Simulation summary

a-InGaZnO (In:Ga:Zn = 3:1:1), In atom (bonded to 5 O; 3.58 Å from the defect) at an O vacancy holding one H (charge -1; as H on metal; the missing O was bonded to 3 In; nearest metals In at 1.8 Å, In at 1.9 Å, In at 2.1 Å, Ga at 3.5 Å and In at 3.7 Å) | HSE06 on r2SCAN geometries (remark: such values missed their lab check, which had only other elements; a learned potential made the glass; it may ionize in a larger cell; metals trap two of the electrons, and in HSE06 such forms are almost never as stable as charge +1) | ¹¹⁵In quadrupolar coupling constant C_Q: 396 MHz
non-crystalline In-Ga oxide of metal composition In:Ga = 2:1, O atom (bonded to 3 In and 1 Ga; 3.99 Å from the defect) at interstitial H (charge +1; as a hydroxyl; nearest metals In at 2.4 Å, In at 2.6 Å, In at 2.7 Å, In at 2.7 Å and Ga at 2.9 Å) | r²SCAN (remark: such values missed their lab check; a learned potential made the glass) | ¹⁷O quadrupolar coupling constant C_Q: -1.64 MHz | asymmetry parameter of the nuclear quadrupole interaction: 0.44
O interstitial in a TaN(001)/amorphous SiO2/TaN(001) stack with 4.0 additional O per nm², 3.3 Å inside the electrode from interface 1, 8.0×10¹³ per cm² | GGA-PBEsol (remark: one site in one model; only its sign was checked against measurements) | Δφbn (positive if EWF rises): -0.35 eV
isolated Hf atom on substrate-free 1H-WS2 single layer with a same-side S vacancy pair on nearest-neighbour sites of the upper face | HSE06+rVV10 on r2SCAN+rVV10 geometries (remark: the same calculation in r2SCAN+rVV10 missed its lab check) | depth of the deepest binding site below the free-atom energy (positive if bound): 6.73 eV | penetration transition-state energy vs. free atom: -2.04 eV | energy at the most stable site relative to an adatom on the pristine sheet: -4.74 eV | saddle-point energy for permeation through the sheet, relative to an adatom on the pristine sheet: -0.05 eV
cubic Ir (Fm-3m), randomly distributed P_Ir substitutional defects, 12.0 per 100 lattice sites | r2SCAN on PBEsol geometries (remark: many defects may have changed form on relaxing; not fully relaxed) | density of states at the Fermi level: 0.81 states/(eV atom)
amorphous HfO2 surface with an OH density of 6.7 nm⁻², reaction O-H* + HfCp(NMe2)3 → O-Hf(C5H5)(NMe2)2* + HNMe2 (HfCp(NMe2)3 = (cyclopentadienyl)tris(dimethylamido)hafnium) at a full inhibitor layer of pyrrole (bound by pyrrole + OH* → C4H4N* + H2O; 3.3 per nm²), 1.19 nm² cell, gas at 10 Pa | transition-state theory on optB88-vdW//r2SCAN+rVV10 (remark: not checked against measurements; one patch of a glass that a learned potential made; with estimated vibrations) | log10 k_fwd (k_fwd in s⁻¹, adsorbed reactant) at 250 °C: -6.8
OH-terminated amorphous SiO2 (4.1 OH nm⁻²), etch step (*O)3SiCl + HCl(g) → (*O)2SiCl2 + *OH (HCl breaking the Si-O back bond), at the Si that starts bonded to O at 1.61, O at 1.62, O at 1.64 and Cl at 2.04 Å, whose 1.64 Å bond breaks, 1.45 nm² cell | HSE06-D3(BJ)//r2SCAN+rVV10 with a CCSD(T) cluster correction (remark: not checked against measurements; one patch of a glass that a learned potential made; one site of one small amorphous model; the reference surface relaxed to a lower form; the surface is metastable, as it has a lower form) | initial-state adsorption energy Ead (negative for binding): -0.44 eV | ΔE (separated reactants → product): -0.53 eV
InGaZnO4 (amorphous, initially bare) after O → S substitution at 3.4 nm⁻², 1.16 nm² cell | RPBE//r2SCAN+rVV10 (remark: one patch of a glass that a learned potential made) | shift of the vacuum level from the unmodified surface, relative to the potential deep in the slab: 0.17 eV